Calculated properties

## clean Ru(0001) compared with amorphous SiO2 with an OH density of 4.1 nm⁻², initial uptake of tricarbonyl(trimethylenemethane)ruthenium after the inhibitor thiophene (100 Pa; a full layer wherever it stays), precursor at 10 Pa
transition-state theory on rev-vdW-DF2//r2SCAN+rVV10 (no better than guessing on published processes) results
remark: this method missed its lab check on sticking probabilities; first steps on ideal surfaces, not a film's selectivity; one patch of a glass that a learned potential made; the reference surface relaxed to a lower form; the slab has a lower form; this approach missed its lab check on selectivity; uptake on Ru(0001) may be too high
log10(R_Ru(0001)/R_SiO2) for uptake at 150 °C: 3.2